{"compound": "2H-TaS2", "space_group": "P63/mmc", "system": "+2.4% uniaxial strain along [1-100], other dimensions held", "method": "r²SCAN+D3(BJ)", "mean NN distance [Å]": 2.471, "distance from sulfur to the closest atom in its first coordination shell [Å]": 2.471, "longest S bond length in the first coordination shell [Å]": 2.489}
{"compound": "RuRhCo2Al4", "space_group": "I4/mmm", "system": "-0.75% biaxial strain in the (001) plane", "method": "DFT-PBEsol", "density of states within about 0.2 eV of the Fermi energy [states/eV per atom]": 0.278, "ΔE vs. the undeformed cell [meV atom⁻¹]": 1.713, "avg. in-plane stress (+ = tension) [GPa]": -3.041}
{"compound": "Al4GaInAs4P2", "space_group": "Cm, monoclinic", "method": "DFT (LDA)", "remark": "doubtful", "electron effective mass m* [m0]": 0.33}
{"compound": "Cu2HgGeSe3Te", "space_group": "Amm2", "method": "PET-MAD-S 1.6 (machine-learned potential)", "S-wave velocity of the polycrystalline material [km/s]": 1.831, "Debye temperature from elastic wave velocities [K]": 210.2}